Simulation summary

Within r2SCAN meta-GGA, Cr1 Fe1 P1 [Pnma] is found to have an electron effective mass of 5.30 m_e. Al11 Co1 Y1 [C2/m] was studied in r2SCAN meta-GGA, where its 44 component of the elastic stiffness tensor in Voigt notation equals 48.3 GPa, its 55 component of the elastic stiffness tensor in Voigt notation equals 46.5 GPa, its 66 component of the elastic stiffness tensor in Voigt notation equals 44.9 GPa, its 15 component of the elastic stiffness tensor in Voigt notation equals -0.9 GPa, its 25 component of the elastic stiffness tensor in Voigt notation equals -12.3 GPa and its 35 component of the elastic stiffness tensor in Voigt notation equals 5.3 GPa.